Within DFT (PBEsol), the band of the O-H stretch of hydrogen-bonded OH2 bonded to Al (the 6th highest in wavenumber of 6 such; one mode per cell) on AlN(0001) with Al on-top site coverages θ(OH) = 0.75 and θ(H₂O) = 0.25 (1.0 nm² cell) (remark: the slab has an unscreened polarization field) is found to have a harmonic frequency ω of 2232 cm⁻¹.
A surface Al atom (bonded to 3 O, and to C of the adsorbate; 0.4 Å above the adsorbate-free surface's top heavy atom) beside intact adsorbed hexafluorobutadiene on clean (0001) face of Al₂O₃ in the alpha phase (coverage 0.73 per nm²) was studied in r²SCAN ΔSCF on r²SCAN+rVV10 geometries (remark: its lab check passed, but had no case like this; its calibration, in a metal, may not carry over), where its Al 2p3/2 BE (vs. E_vac of the adsorbate-free surface, one-point calibration to experiment) equals 77.63 eV.
The Hᵢ-Oᵢ associate in diamond-cubic Ge (Fd-3m, #227) (at the measured lattice, charge +1, C2 symmetry, local vibrational mode: the highest of 5, mainly a stretch of O-H) was studied in HSE06 hybrid DFT, where its harmonic vibrational frequency (64-site supercell, single k-point) equals 3560 cm⁻¹.
the gas-phase dissociative ionization e⁻ + SnH2(NH3) → SnH(NH3) + H⁺ + 2 e⁻ was studied in B2GP-PLYP-D3(BJ)//ωB97X-D3(BJ) (remark: not checked against measurements), where its 0 K thermochemical limit for the reaction equals 16.25 eV.
Al on Si's site next to interstitial O in 4H-SiC (P63mc) (4H polytype, charge 0, spin 1/2, on the quasi-cubic site of Si, about Cs symmetry, nucleus: C with 4 Si at 1.86 to 1.90 Å, 2.84 Å from the atom with the most spin, mean of 2 alike) was studied in DD-PBE0 on HSE06 geometries, where its isotropic HFCC for ¹³C equals 17.7 MHz, its ¹³C anisotropic hyperfine parameter b (A∥ = a + 2b) equals 4.07 MHz and its ∫(ρ↑ − ρ↓) dV over the atom's Voronoi cell equals 0.037 electrons.
Within r2SCAN meta-GGA, Ta at the coincidence interface of Cu(111) with Ru(0001) (one solute atom per 0.72 nm², matched at 13:12 surface cells, rotated by 16.1°, Ru strained by -2.7% and -2.7%) (remark: not checked against measurements; an idealized interface, with no sites tried inside the Ru; the conductor would break within itself first) is found to have a FS segregation energy on the Ru side of the fracture (reference: substitutional solute in bulk Cu, negative = bound) of -0.57 eV.
Within r²SCAN + transition-state theory, H interstitial defect in amorphous InGaZnO₄, cooling rate = 270 K/ps (168-atom sample no. 7) (remark: a learned potential made the glass; the activation energy is too high, to judge by measurements) is found to have a log10 of the defect diffusion coefficient in cm²/s for charge state +1 at 100 °C of -17.3, a log10 of the defect diffusion coefficient in cm²/s for charge state +1 at 200 °C of -13.9, a log10 of the defect diffusion coefficient in cm²/s for charge state +1 at 300 °C of -11.7 and a log10 of the defect diffusion coefficient in cm²/s for charge state +1 at 400 °C of -10.1.
Within LAK ΔSCF on r²SCAN geometries, an O atom (of a hydroxyl; neighbours Ga at 2.05 Å (which has 4 O), Zn at 2.07 Å (4 O), In at 2.28 Å (5 O); H at 0.970 Å; 0.97 Å from the defect) at interstitial H (charge -1; as a hydroxyl; nearest metals Ga at 2.3 Å, Zn at 2.3 Å, In at 2.6 Å, Ga at 2.8 Å and Ga at 3.0 Å) in amorphous In-Ga-Zn oxide (In:Ga:Zn = 1:2:1) (remark: a learned potential made the glass; it may ionize in a larger cell; metals trap two of the electrons, and in HSE06 such forms are almost never as stable as charge +1; without the cell's charged background, about 0.2 eV higher per unit of positive charge) is found to have an O 1s core-level binding energy shift relative to the O average in the defect-free film of 2.05 eV.
Within RPBE//rev-vdW-DF2, the reaction 1/2 [RuF5]2(g) + 5/4 CH3OH(g) → Ru(s) + 5/4 CO(g) + 5 HF(g) (remark: this method missed its lab check, putting depositions too far uphill) is found to have a reaction energy (electronic) of -1.75 eV, a free energy change of the reaction at 200 °C, 1 bar of each gas of -5.01 eV, a free energy change of the reaction at 300 °C, 1 bar of each gas of -5.63 eV and a free energy change of the reaction at 400 °C, 1 bar of each gas of -6.26 eV.
removal of one neutral hydrogen atom from GeH(NH₂)₂⁺ in vacuum to leave Ge(NH₂)₂⁺ was studied in ωB97M-V//ωB97X-D3(BJ) (remark: not checked against measurements), where its energy change on dissociation at 0 K equals 3.55 eV.
the gas-phase dissociative ionization e⁻ + CoCp(CO)(NH3) → Co(CO)(NH3) + Cp⁺ + 2 e⁻ was studied in r²SCAN-D4//ωB97X-D3(BJ) (remark: not checked against measurements; the double hybrid and the other functionals disagree; a ground state's spin is unsure), where its 0 K thermochemical limit for the reaction equals 10.90 eV.
Within rev-vdW-DF2 on r²SCAN+rVV10 geometries, the reaction Si-O + HF → Si-F + H-O of one molecule with one Si-O bond in amorphous SiOₓ with x = 1.75 (modelled as Si40O70) (at one 1.63 Å bond picked for a low transition state, with the attacked Si bonded to 4 O, and the leaving O to 2 Si at an angle of 119° to the bond) (remark: the same calculation in r2SCAN+rVV10 missed its lab check on reaction energies; the glass is a bond-switching model; the attacked bond doesn't fully break) is found to have a reaction energy relative to the gas-phase molecule and the pristine glass (negative = exothermic) of -0.05 eV.
The reaction Ge2H6(g) → GeH3* + GeH3* (dissociative adsorption) at two neighbouring rebonded atoms at a step's foot (bare Si and bare Si) on otherwise H-terminated Si(001)-(2×1) with rebonded SB steps (4.73 nm² cell) was studied in r²SCAN+rVV10 (remark: other bonds change too; the product isn't quite the equation's), where its ZPE correction to the reaction energy, separated reactants → product equals -0.02 eV.
Sr₃Ti₂O₇ (Ruddlesden-Popper) ((001) film at -2% biaxial strain, space group Ccce, the ideal Ruddlesden-Popper cell's axes a ≤ b) was studied in DFT-LDA (remark: not checked against measurements), where its unit-cell dimension a equals 3.773 angstrom, its lattice constant b equals 3.773 angstrom, its c-axis lattice constant equals 20.396 angstrom, its V/f.u. equals 145.15 Å³ and its avg. ∠M–X–M (X = anion linking MX₆ octahedra) equals 170.6 °.
Within rev-vdW-DF2, AlH₂(N(CH₃)₃)* → AlH(N(CH₃)₃)* + H* on Al/Sc-terminated Al₃Sc(111) (remark: this method missed its lab check) is found to have a transition-state energy relative to the adsorbed reactant of 0.39 eV.
Hf_C in cubic diamond (C) (neutral, 1e20 defects/cm³) was studied in HSE06 (partly with r²SCAN force constants) + T-matrix and Boltzmann transport (remark: the same calculation in r2SCAN missed its lab check; from a small supercell, whose images affect the defect strongly), where its mean phonon-defect scattering rate at 4 THz (mass perturbation only) equals 21 ns⁻¹, its mean phonon-defect scattering rate at 6 THz (mass perturbation only) equals 1200 ns⁻¹, its mean phonon-defect scattering rate at 8 THz (mass perturbation only) equals 290 ns⁻¹, its mean phonon-defect scattering rate at 12 THz (mass perturbation only) equals 79 ns⁻¹, its mean phonon-defect scattering rate at 16 THz (mass perturbation only) equals 56 ns⁻¹ and its mean phonon-defect scattering rate at 24 THz (mass perturbation only) equals 75 ns⁻¹.
hydrogen interstitial near the heterointerface of an amorphous Al₂O₃ film on amorphous InGa₃Zn₂O₈ (0.6 Å into the amorphous InGa3Zn2O8 from interface 1, bonded to 1 O at charge +1, bonded to 1 Zn at charge -1) was studied in HSE06 hybrid DFT (remark: one site in one model; a metastable level; this method missed its lab check), where its E_t − E_v (0/-1), a-InGa₃Zn₂O₈ equals 1.62 eV, its (0/-1) charge transition level below the CBM of amorphous InGa₃Zn₂O₈ equals 1.24 eV, its E_t − E_v (0/-1), a-Al₂O₃ equals 1.36 eV and its (0/-1) charge transition level below the CBM of amorphous Al₂O₃ equals 4.07 eV.
Within PBE0-D3(BJ), the gas-phase reaction Si(OEt)4 → Si(OH)(OEt)3 + C2H4 (remark: not checked against measurements) is found to have a single-step enthalpy barrier at 298 K of 257.9 kJ/mol and an entropy of activation at 298 K and 1 bar (one step) of 18 J/(mol K).
H⁺ fragment ion production via e⁻ + InH₃(NH₃) → InH₂(NH₃) + H⁺ + 2e⁻ in the gas phase was studied in PBE0-D3(BJ)//ωB97X-D3(BJ) (remark: not checked against measurements), where its 0 K thermochemical limit for the reaction equals 16.68 eV.
Al(N(CH₃)₃)* decomposition to Al* and N(CH₃)₃* on aluminum-terminated RuAl(100) was studied in harmonic transition-state theory on rev-vdW-DF2 (remark: this method missed its lab check on barriers; only an estimate, as no saddle converged), where its log10 of the forward rate constant in s⁻¹ at 200 °C equals 11.0, its log10 of the forward rate constant in s⁻¹ at 300 °C equals 11.3 and its log10 of the forward rate constant in s⁻¹ at 400 °C equals 11.5.
the gas-phase silylation Rh(C2H4)2(acac) + Si2H6 → Rh(C2H4)2(SiH3) + SiH3OC(CH3)(CHC(CH3)(O)) (acac: acetylacetonate) was studied in ωB97M-V//ωB97X-D3(BJ) (remark: not checked against measurements), where its enthalpy change from reactants to products at 298 K equals 24.5 kJ/mol, its ΔG_rxn (100 °C, 1 bar) equals 10.7 kJ/mol, its ΔG_rxn (200 °C, 1 bar) equals 7.0 kJ/mol, its ΔG_rxn (300 °C, 1 bar) equals 3.3 kJ/mol and its ΔG_rxn (400 °C, 1 bar) equals -0.4 kJ/mol.
Within HSE06 on r²SCAN+rVV10 geometries, the 180° domain boundary on (10-10) in wurtzite Ga₀.₅₈₃Y₀.₄₁₇N (the zigzag inversion boundary IDB*, one random arrangement of 216 sites) (remark: not checked against measurements; the walls aren't all flat) is found to have a DW energy of 137 mJ/m² and a mean energy barrier for one-step propagation of a planar domain wall of 214 mJ/m².
Within rev-vdW-DF2//r²SCAN+rVV10, an inhibitor layer of butanethiol (bound by BuSH → C4H9S* + H*) on bare TiSi₂(001) in the C54 phase (1.57 nm² cell) (remark: r2SCAN+rVV10 missed its lab check on layers' densities and losses; the slab has a lower form) is found to have an areal density at saturation (limit: no sites left, or further molecules bound more than 1.4 eV less strongly than the first) of 5.1 molecules per nm².
dicobalt hexacarbonyl tert-butylacetylene adsorbed on amorphous HfO2 with 6.7 OH per nm² (coverage 0.42 per nm², intact) was studied in r²SCAN+rVV10 (remark: one small patch, and a learned potential made the glass), where its net atoms-in-molecules (Bader) charge on the adsorbate equals -0.02 e and its vacuum level shift ΔE_vac due to adsorption equals 0.09 eV.